First-principles data

ordered Na$_{0.5}$Li$_{0.5}$Ta$_{0.5}$Nb$_{0.5}$O$_3$ in R3; DFT (PBEsol); ΔE$_{mix}$ vs. R3 NaLiTa$_2$O$_6$ and R3 NaLiNb$_2$O$_6$ 1.698 meV/atom